MS-PBEl predicts that KAgC₂ [P4/mmm, tetragonal] has a calculated largest energy gap near the Fermi level of 2.572 eV and a calculated gap between the highest occupied and lowest unoccupied levels of 2.572 eV.
TASK gives Ag substituting for Ge (Ag_Ge) in ZrGeO₄ [I4₁/a, tetragonal] (site fraction 1/4) a calculated largest energy gap near the Fermi level of 3.562 eV and a calculated gap between the highest occupied and lowest unoccupied levels of 0.650 eV.